formula	case	theory	remark	result
silicon vacancy (V_Si) in the vicinity of the Si(001)-Si2N2O interface	0.9 Å into the Si from interface 2, at a site bonded to 1 N + 1 O + 2 Si	HSE	one site in one model; one charge is only metastable; its rebonding leaves an atom further out short of a bond; this method missed its lab check; includes rebonding	vertical (Franck–Condon) transition level from charge state +2 to +1, above E_V of Si 0.51 eV; E_rel (q: +2 → +1, after the vertical transition) 0.62 eV; ΔQ (+2/+1) 8.2 amu^½ Å
indium monophosphide	B–H complex (B_In–H_i), charge -1, C3v symmetry, local vibrational mode: the 2nd highest of 7 found about its light atoms, a bend or wag of H across its bond to B, 2-fold degenerate	r²SCAN	the defect has a further local mode, which wasn't calculated	harmonic vibrational frequency 998 cm-1; ω_harm (64-site cell, 1 k-point) 992 cm-1; harmonic wavenumber with deuterium substituted for the hydrogen atom of the defect 716 cm-1
O vacancy with added H and OH near the interface of SiO2 on Si(001) (model 3)	at a depth of 0.3 Å in the Si from interface 1	r²SCAN	one site in one model; a lower structure may be missing; not checked against measurements	binding energy (positive if bound) relative to a free H atom and a free OH radical (charge 0 before and after) 6.62 eV; binding energy (positive if bound) relative to a free H atom and a free OH radical (Fermi level at the VBM of Si) 6.62 eV; binding energy (positive if bound) relative to a free H atom and a free OH radical (Fermi level at mid-gap of Si) 6.62 eV; binding energy (positive if bound) relative to a free H atom and a free OH radical (Fermi level at the CBM of Si) 6.62 eV
bare GaN(10-10) surface	ordered monolayer of the amine C10H6F17N (R-NH2 → RNH2*, R = 1H,1H,2H,2H-perfluorodecyl)	r2SCAN+rVV10 on rev-vdW-DF2 geometries	this kind of calculation missed its lab check; at one density or more, protons moved, so the layer isn't quite the equation's product	grafting density giving the lowest per-molecule energy (of 2.03, 2.43 and 3.04) 2.03 molecules/nm²